Simulation summary

When an H atom (of a hydroxyl; nearest O at 1.008 and 1.58 Å; its O has Zn at 1.96 Å (which has 4 O), Zn at 1.99 Å (4 O), In at 2.18 Å (4 O)) at interstitial H (charge +1; as a hydroxyl; nearest metals Zn at 2.4 Å, Zn at 2.4 Å, In at 2.6 Å, Ga at 2.7 Å and In at 2.9 Å) in amorphous mixed oxide of indium, gallium and zinc in the atomic proportions 5:1:6 is calculated with HSE06 on r2SCAN geometries (remark: such values missed their lab check, which had only other elements; a learned potential made the glass), the quadrupole coupling C_Q of ²H is 0.172 MHz and the field-gradient asymmetry η is 0.04.

When an O atom (neighbours Ga at 1.90 Å (which has 4 O), Ga at 1.93 Å (4 O), Ga at 1.98 Å (4 O); 3.88 Å from the defect) at an O vacancy (charge +2; the missing O was bonded to 3 Ga; nearest metals Ga at 2.0 Å, Ga at 2.1 Å, Ga at 2.5 Å, In at 3.0 Å and Ga at 3.3 Å) in amorphous indium-gallium oxide (1:5 In:Ga) (1 eV broadening applied, energy calibrant: measured ZnO peak) is calculated with r2SCAN with half a core hole (remark: such values missed their lab check; a learned potential made the glass), the onset of the O K-edge absorption (where the cross-section reaches 0.25 Mb) is 532.97 eV, the centroid of the O K-edge absorption (over 528 to 548 eV) is 538.95 eV, the peak energy of the O K-edge absorption (1st of 2 peaks) is 535.0 eV and the peak energy of the O K-edge absorption (2nd of 2 peaks) is 538.9 eV.